Calculated properties

When scandium-site indium (next to 3 Sb, 2 Sc and 3 Te) in Sc10Sb3Te3 (P-62m) (1 in 20) is calculated with r²SCAN, the D(E) averaged from about 0.4 eV below to about 0.4 eV above EF is 0.746 states/eV per atom.
We ran HSE12 on Ti6CuAl5 (Cmmm) and found that its D(E) averaged from about 0.4 eV below to about 0.4 eV above EF is 0.556 states/eV per atom.